First-principles data

Q: What does r2SCAN+rVV10 give for Cu<sub>2</sub>PdSiTe<sub>4</sub> [I-42m]?
A: The states at the Fermi level per eV per atom of its element (Cu 3d) is 0.25, the states at the Fermi level per eV per atom of its element (Pd 4d) is 0.85, the states at the Fermi level per eV per atom of its element (Si 3p) is 0.099, the states at the Fermi level per eV per atom of its element (Te 5s) is 0.014 and the states at the Fermi level per eV per atom of its element (Te 5p) is 0.63.

Task: estimate the r2SCAN+U shifted to the HSE06 gap result for NiPdF<sub>6</sub> [R-3].
Answer: onset of direct absorption at 1 per μm 3.57 eV, theoretical onset above band gap 0.21 eV, onset of direct absorption at 10 per μm 3.75 eV, direct absorption at 589 nm 0.00 per μm and efficiency of an ideal solar cell 0.5 μm thick by direct absorption 1.0 %

Task: estimate the r2SCAN result for Rb<sub>3</sub>Li<sub>2</sub>ZnF<sub>9</sub> [P-3m1].
Answer: resistivity times mean free path along worst axis 129 ×10⁻¹⁶ Ω m² and spin polarisation of current -100 %

Task: estimate the r2SCAN result for V<sub>4</sub>Ru<sub>5</sub>Ge [P4/mmm].
Answer: elastic constant (C11) 365 GPa, elastic constant (C12) 181 GPa, elastic constant (C13) 188 GPa, elastic constant (C33) 365 GPa, elastic constant (C44) 94.5 GPa and elastic constant (C66) 112 GPa

Q: What does r2SCAN give for La2Rh3Sn5 [Cmc21]?
A: The nearest neighbours (Rh–Sn) is 2.65 Å, the nearest neighbours (La–Rh) is 2.81 Å and the nearest neighbours (La–Sn) is 3.25 Å.

Q: What does r2SCAN give for Sc<sub>2</sub>WIr<sub>5</sub>B<sub>2</sub> [P4/mbm]?
A: The energy of formation is -0.71 eV per atom.

Q: What does r2SCAN+rVV10 shifted to the HSE06 gap give for BaAg<sub>2</sub>GeSe<sub>2</sub>S<sub>2</sub> [C2]?
A: The refractive index at long wavelengths is 2.54, the electronic permittivity is 6.43, the refractive index at 589 nm is 2.75, the birefringence at long wavelengths is 0.219, the birefringence at 589 nm is 0.282 and the onset of direct absorption at 1 per μm is 2.51 eV.

Task: estimate the r2SCAN result for YNiSi [Pnma].
Answer: permittivity at 633 nm (ε1) 3.7 and permittivity at 633 nm (ε2) 17

Task: estimate the r2SCAN+rVV10 result for CaBi [C2/m].
Answer: quadrupole coupling size (Bi) 966 MHz and highest NQR line (Bi) 161 MHz

Task: estimate the r2SCAN result for Ca<sub>2</sub>Ni<sub>6</sub>As<sub>5</sub> [I4/mmm].
Answer: volume 15.6 Å³ per atom

Q: What does r2SCAN give for Sr<sub>4</sub>Ir<sub>2</sub>Ga<sub>3</sub> [C2/m] (remark: metallic, and in good metals electrons carry most of the heat)?
A: The bulk over shear modulus is 1.81, the longitudinal sound speed is 3.42 km/s, the transverse sound speed is 1.93 km/s, the mean sound speed is 2.15 km/s, the Debye temperature is 214 K and the minimum lattice thermal conductivity is 0.45 W/(m K).

Q: What does r2SCAN give for Y2MgAu [P4/mmm] (remark: metallic, and in good metals electrons carry most of the heat)?
A: The electronic thermal conductivity by Wiedemann Franz at 300 K is 18 W/(m K), the bulk over shear modulus is 2.04, the longitudinal sound speed is 3.86 km/s, the transverse sound speed is 2.10 km/s, the mean sound speed is 2.34 km/s, the Debye temperature is 238 K and the minimum lattice thermal conductivity is 0.52 W/(m K).

Q: What does r2SCAN+rVV10 shifted to the HSE06 gap give for RbGeH<sub>2</sub> [C2]?
A: The onset of direct absorption at 1 per μm is 2.82 eV, the theoretical onset above band gap is 0.10 eV, the onset of direct absorption at 10 per μm is 3.16 eV, the direct absorption at 589 nm is 0.00 per μm and the efficiency of an ideal solar cell 0.5 μm thick by direct absorption is 6.3 %.

Q: What does r2SCAN+U give for SrMgNiF<sub>6</sub> [P-31c]?
A: The mean Bader charge (Sr) is 1.76 e, the mean Bader charge (Mg) is 1.79 e, the mean Bader charge (Ni) is 1.48 e and the mean Bader charge (F) is -0.84 e.

Q: What does r2SCAN give for La<sub>9</sub>AlGe<sub>3</sub>S<sub>21</sub> [R3]?
A: The bulk modulus is 63 GPa.

Q: What does r2SCAN give for Zr<sub>4</sub>Sn<sub>2</sub>CN [P-3m1]?
A: The shear modulus is 84.7 GPa, the Young's modulus is 212 GPa, the Poisson ratio is 0.25, the density is 7.38 g/cm³, the hydrostatic bulk modulus is 143 GPa and the universal anisotropy index is 0.06.

Q: What does r2SCAN give for EuAgAs [P6<sub>3</sub>/mmc]?
A: The permittivity at 633 nm (ε1) is 16 and the permittivity at 633 nm (ε2) is 6.3.

Task: estimate the r2SCAN result for Mg<sub>2</sub>Rh<sub>3</sub>O<sub>8</sub> [C2/m].
Answer: largest spin moment within a sphere 0.53 μB

Task: estimate the r2SCAN result for Li2LaNpO6 [R-3].
Answer: mean Bader charge (Li) 0.90 e, mean Bader charge (La) 2.25 e, mean Bader charge (Np) 2.92 e and mean Bader charge (O) -1.16 e

Task: estimate the r2SCAN result for SrAg2Se2 [R-3m].
Answer: field gradient Vzz (Ag) 7.43 ×10²¹ V/m², field gradient's asymmetry (Ag) 0.00, field gradient Vzz (Sr) 0.75 ×10²¹ V/m², field gradient's asymmetry (Sr) 0.00, quadrupole coupling size (Sr) 5.55 MHz and highest NQR line (Sr) 0.925 MHz

Task: estimate the r2SCAN+U result for Ba<sub>2</sub>CoUO<sub>6</sub> [Fm-3m].
Answer: quadrupole coupling size (Co) 98.0 MHz, highest NQR line (Co) 21.0 MHz, field gradient Vzz (O) 2.29 ×10²¹ V/m², field gradient's asymmetry (O) 0.11, quadrupole coupling size (O) 1.42 MHz and highest NQR line (O) 0.425 MHz

Q: What does HSE06 give for Ba2V3O8(OH) [P21/m]?
A: The theoretical least direct gap is 3.17 eV.

Q: What does r2SCAN give for HfNi<sub>5</sub>P<sub>2</sub> [Immm]?
A: The width of hyperbolic range is 0.00 eV and the mean interband ε2 from 800 to 2500 nm is 35.

Q: What does r2SCAN give for Ca2YCu9 [P63/mmc]?
A: The reflectance (450 nm) is 53 %, the reflectance (550 nm) is 62 %, the reflectance (633 nm) is 67 % and the reflectance (650 nm) is 69 %.